DFT results

[r²SCAN] Cr2MgN3 [P-3m1], neutral missing N atom, N-rich: defect formation energy = 0.93 eV